DFT results

We ran PBEsol on a neutral Cd vacancy in Cd4AsSe2I (I-42m) (32-atom cell, from the pure elements) and found that its E$_{form}$ is 2.59 eV.